Computed values

## Cd₂HgZn₃Te₆ (space group P3m1)
r2SCAN meta-GGA results
remark: without LO-TO splitting
top optical phonon: 191 cm⁻¹

## SnZnSeTe (space group Pm)
HSE06 hybrid DFT results
remark: without LO-TO splitting
top optical phonon: 233 cm⁻¹

## RuPt (space group R3̄m)
PET-OMat-S (machine-learned potential) results
remark: without LO-TO splitting
top optical phonon: 250 cm⁻¹

## AuPbAs (space group P3m1), in the AuSnAs lattice
PET-OMAD-S (machine-learned potential) results
remark: without LO-TO splitting
top optical phonon: 172 cm⁻¹

## AlB₄N₅ (space group R3m), external pressure of 5 GPa
DFT (PBEsol) results
remark: without LO-TO splitting
top optical phonon: 1262 cm⁻¹

## BaAu2SnS2Se2 (space group C2)
r2SCAN meta-GGA results
remark: without LO-TO splitting
top optical phonon: 325 cm⁻¹

## Ti₆Nb₂VZn₃ (space group Cmmm), (001)-plane biaxial strain: -2.4%
DFT (PBEsol) results
remark: without LO-TO splitting
top optical phonon: 268 cm⁻¹

## MgZn₃Se₂Te₂ (space group P3m1), under biaxial strain of -3.6% in the (0001) plane, other dimensions fixed
HSE06 hybrid DFT results
remark: without LO-TO splitting
top optical phonon: 336 cm⁻¹

## MgCd₂Zn₂O₅ (space group R3m), under biaxial strain of +2% in the (101̄0) plane, other dimensions fixed
HSE06 hybrid DFT results
remark: without LO-TO splitting
top optical phonon: 600 cm⁻¹

## TiTa2C2 (space group Immm), on the lattice of HfTa2C2
DFT (PBEsol) results
remark: without LO-TO splitting
top optical phonon: 637 cm⁻¹

## Ag₂SnSeTe₂ (space group Cmc2₁)
r2SCAN meta-GGA results
remark: without LO-TO splitting
top optical phonon: 196 cm⁻¹

## CuAl2-type AgIn₂
PET-MAD-S 1.6 (machine-learned potential) results
remark: without LO-TO splitting
top optical phonon: 169 cm⁻¹

## BaHOCl (space group P6₃mc)
SG4 results
remark: without LO-TO splitting
top optical phonon: 3689 cm⁻¹

## Na₂Zn₂GeSn (space group P6̄m2)
DFT (PBEsol) results
remark: without LO-TO splitting
top optical phonon: 200 cm⁻¹

## Mo₂Ti₃Mn (space group R3̄m)
r2SCAN meta-GGA results
remark: without LO-TO splitting
top optical phonon: 417 cm⁻¹

## LaNi2 (space group Fd-3m), on the lattice of LaRh2
r2SCAN meta-GGA results
remark: without LO-TO splitting
top optical phonon: 121 cm⁻¹